First-principles data

Formula	Case	Theory	Remark	Shortest H-Si distance from the solute [Å]	Bader charge of the H solute [e]	Voronoi volume of the H solute [Å³]
interstitial H at the Σ3 (111)[1-10] symmetric tilt grain boundary in diamond-cubic Si	most stable site, charge -1, one solute atom per 1.16 nm²	DFT (r2SCAN)	no finite-size charge correction	1.70	-0.57	14.4